{"formula": "FeIn2SbO7", "sg": "#74", "xc": "r²SCAN+U", "remark": "without LO-TO splitting", "highest optical phonon frequency at Γ [cm-1]": 866}